Simulation summary

crystal, method, remark, result
Hf-for-S substitution in a freestanding 2H-phase MoS₂ monolayer, r2SCAN+rVV10, not checked against measurements, formation energy when neutral (from hcp Hf and α-S) 2.79 eV
Nb_B defect in a freestanding h-BN monolayer, rev-vdW-DF2, "depends on the cell's size; a lower bound, as the guest's own compounds aren't counted; not checked against measurements", "formation energy of the neutral defect, B-rich, relative to body-centred cubic Nb 6.21 eV; formation energy of the neutral defect, N-rich, relative to body-centred cubic Nb 3.66 eV"
Ti_Mo–H_ad complex in free-standing monolayer 2H-MoSe₂, r2SCAN+rVV10, "the same atoms are lower as another defect; a lower bound, as the guest's own compounds aren't counted; not checked against measurements", "neutral defect formation energy under Mo-rich conditions, with Ti referenced to hcp Ti and H to H₂ gas 0.04 eV; neutral defect formation energy under Se-rich conditions, with Ti referenced to hcp Ti and H to H₂ gas -2.01 eV"
W monovacancy in 2% biaxially tensile-strained freestanding single-layer 2H-WSe₂, rev-vdW-DF2, not checked against measurements, "neutral-state formation energy with body-centred cubic tungsten as the reference phase 4.91 eV; E_form of the neutral defect, W-rich 4.91 eV; E_form of the neutral defect, Se-rich 3.46 eV"
substrate-free 1L 2H-MoTe₂ with one P adatom, r2SCAN+rVV10, not checked against measurements, formation energy when neutral (from black P) 2.86 eV
"V_S–C_S vacancy–substitution complex, coplanar, in isolated monolayer 2H-WS₂", rev-vdW-DF2, "a lower bound, as the guest's own compounds aren't counted; not checked against measurements", "neutral formation energy, W-rich, with C from graphite 4.15 eV; neutral formation energy, S-rich, with C from graphite 6.64 eV"